- ZnRh2O4 (space group Fd-3m): HSE calculated electronic band gap 2.90 eV; vs measured: band gap = 2.1 eV (normal spinel, approximate value, ligand-field gap)
- ordered Si₀.₅Sn₀.₅ (space group No. 156): HSE calculated electronic band gap 0.89 eV
- AuIn₃As₂Te₂ (space group No. 115), in the unit cell of AgIn₃As₂Te₂: GGA-PBEsol calculated electronic band gap 0.00 eV
- beta-Y₂Si₂O₇ (space group No. 12), +2% equibiaxial strain in (001): HSE calculated electronic band gap 6.30 eV
- calcium zirconium selenide (Ca₆ZrSe₈) (space group No. 225), -2.25% equibiaxial strain in (001): DD-r2SCANH calculated electronic band gap 3.04 eV
- WNi3 (space group Pm-3n): PBEsol+DMFT calculated electronic band gap 0.00 eV
- hafnium nitride (Hf₂N) (space group No. 164): AM05 calculated electronic band gap 0.00 eV
- NiCuIn₄ intermetallic (space group No. 123): GGA-PBEsol calculated electronic band gap 0.00 eV
- WMoCoAl intermetallic (space group No. 216): HSE calculated electronic band gap 0.00 eV
- NbMo₃Se₂Te₆ (space group No. 156): HSE calculated electronic band gap 0.00 eV
- magnesium cadmium zinc selenide (MgCdZnSe₃) (space group No. 44): GGA-PBEsol calculated electronic band gap 1.24 eV
- GaAsS4 (space group I-4): HSE calculated electronic band gap 2.89 eV
- Sr2As2O2Te2Se (space group C2/m): DD-r2SCANH+SOC calculated electronic band gap 1.14 eV
- HfMoSi₂C₄ (space group No. 156): LDA calculated electronic band gap 0.00 eV
- Hg₄CdSe₂Te₃ (space group No. 44): r2SCAN+SOC calculated electronic band gap 0.00 eV
- WIr intermetallic (space group No. 65): HSE calculated electronic band gap 0.00 eV